Calculated properties

compound & space group & functional & result \\
\hline
TiCoCu & Cmcm & DFT-r2SCAN & plasma frequency 3.61 eV; rms Fermi velocity 2.92 ×10⁵ m/s; resistivity times mean free path 12.2 ×10⁻¹⁶ Ω m²; lowest plasma frequency 3.04 eV; highest plasma frequency 3.92 eV; resistivity times mean free path along best axis 10.1 ×10⁻¹⁶ Ω m² \\
tetragonal DyPt₃B & P4mm & DFT-r2SCAN & plasma frequency 4.18 eV; rms Fermi velocity 8.13 ×10⁵ m/s; resistivity times mean free path 24.2 ×10⁻¹⁶ Ω m²; lowest plasma frequency 4.01 eV; highest plasma frequency 4.50 eV; resistivity times mean free path along best axis 20.1 ×10⁻¹⁶ Ω m² \\
Ba$_{6}$NiPd$_{2}$Au & R3, rhombohedral & DFT-r2SCAN & plasma frequency 2.06 eV; rms Fermi velocity 3.10 ×10⁵ m/s; resistivity times mean free path 39.8 ×10⁻¹⁶ Ω m²; lowest plasma frequency 1.90 eV; highest plasma frequency 2.34 eV; resistivity times mean free path along best axis 33.2 ×10⁻¹⁶ Ω m² \\
Fe$_{2}$Ni$_{8}$Cu & C2/m, monoclinic & DFT-r2SCAN & plasma frequency 5.52 eV; rms Fermi velocity 3.85 ×10⁵ m/s; resistivity times mean free path 9.92 ×10⁻¹⁶ Ω m²; lowest plasma frequency 5.36 eV; highest plasma frequency 5.61 eV; resistivity times mean free path along best axis 8.95 ×10⁻¹⁶ Ω m² \\
Y3Al5 & Pnma & DFT-r2SCAN & plasma frequency 2.38 eV; rms Fermi velocity 3.02 ×10⁵ m/s; resistivity times mean free path 28.5 ×10⁻¹⁶ Ω m²; lowest plasma frequency 2.23 eV; highest plasma frequency 2.47 eV; resistivity times mean free path along best axis 26.5 ×10⁻¹⁶ Ω m² \\
NiAu7Zn4 & P-1 & DFT-r2SCAN & plasma frequency 5.42 eV; rms Fermi velocity 7.90 ×10⁵ m/s; resistivity times mean free path 14.3 ×10⁻¹⁶ Ω m²; lowest plasma frequency 4.70 eV; highest plasma frequency 5.98 eV; resistivity times mean free path along best axis 12.7 ×10⁻¹⁶ Ω m² \\
Y$_{2}$RhZn$_{6}$ & P$\bar{3}$m1, trigonal & DFT-r2SCAN & plasma frequency 3.92 eV; rms Fermi velocity 4.25 ×10⁵ m/s; resistivity times mean free path 15.0 ×10⁻¹⁶ Ω m²; lowest plasma frequency 3.83 eV; highest plasma frequency 4.09 eV; resistivity times mean free path along best axis 13.1 ×10⁻¹⁶ Ω m² \\
CaCuIn & Pnma, orthorhombic & DFT-r2SCAN & plasma frequency 3.68 eV; rms Fermi velocity 5.64 ×10⁵ m/s; resistivity times mean free path 21.7 ×10⁻¹⁶ Ω m²; lowest plasma frequency 3.09 eV; highest plasma frequency 4.00 eV; resistivity times mean free path along best axis 17.7 ×10⁻¹⁶ Ω m² \\
Y$_{6}$Mg$_{23}$Sn & Fm$\bar{3}$m, cubic & DFT-r2SCAN & plasma frequency 2.49 eV; rms Fermi velocity 3.20 ×10⁵ m/s; resistivity times mean free path 29.3 ×10⁻¹⁶ Ω m² \\
HfRhPdAl & F-43m & DFT-r2SCAN & plasma frequency 4.81 eV; rms Fermi velocity 5.01 ×10⁵ m/s; resistivity times mean free path 11.0 ×10⁻¹⁶ Ω m² \\
Y$_{5}$Ga$_{2}$Ge & I4/mcm, tetragonal & DFT-r2SCAN & plasma frequency 1.67 eV; rms Fermi velocity 1.82 ×10⁵ m/s; resistivity times mean free path 35.7 ×10⁻¹⁶ Ω m²; lowest plasma frequency 1.48 eV; highest plasma frequency 1.76 eV; resistivity times mean free path along best axis 32.1 ×10⁻¹⁶ Ω m² \\
Mn$_{2}$Pd$_{6}$Cu & P4$_{2}$/mnm, tetragonal & DFT-r2SCAN & plasma frequency 3.93 eV; rms Fermi velocity 5.29 ×10⁵ m/s; resistivity times mean free path 19.7 ×10⁻¹⁶ Ω m²; lowest plasma frequency 3.32 eV; highest plasma frequency 4.21 eV; resistivity times mean free path along best axis 17.5 ×10⁻¹⁶ Ω m² \\